Simulation summary

[DFT-PBEsol] MgZn4Cd3S2Se2Te4 (P1): E_mix (ref. Zn2Cd2SSeTe2 and Mg2Zn2SSeTe2, both P-4) = 0.002 meV per atom, hole effective mass (harmonic mean over directions) = 0.285 m_0
[vdW-DF2] Mg3Zn4CdS2Se2Te4 (P1) (remark: doubtful: it includes the strain energy of another functional's geometry): E_mix (ref. Zn2Cd2SSeTe2 and Mg2Zn2SSeTe2, both P-4) = 0.135 meV per atom